Simulation summary

Compound & System & Theory & Remark & Result \\
\hline
Ge & V$_{Ge}$-V$_{Ge}$ complex, at the measured lattice, charge -1, spin 1/2, about Cs symmetry, nucleus: Ge with 3 Ge at 2.48 to 2.50 Å, with the most spin, mean of 2 alike & DD-PBE0 on HSE06 geometries & this charge is never the stable one; may be spin-contaminated & Voronoi spin population of the atom 0.129 electrons \\
bare Ru(0001) surface & C atom (bonded to 2 H, C and Ga, and to Ru of the surface; one of 3 alike) of intact adsorbed GaEt3, coverage = 0.99/nm2 & RPBE ΔSCF on r2SCAN+rVV10 geometries & not checked against measurements; at best metastable, as a reacted form is lower & core-level C 1s binding-energy shift (relative to C bonded to 2 H, C and Ga in gaseous GaEt3, after adding the adsorbate-free surface's work function) -1.03 eV \\